crystal  symmetry  method  real part of the relative permittivity at 633 nm  Im(ε) at 633 nm
tetragonal Rh3PdZn4  P4/mmm  DFT-r2SCAN  -2.4  16
ErRuGe  Pnma  DFT-r2SCAN  2.0  17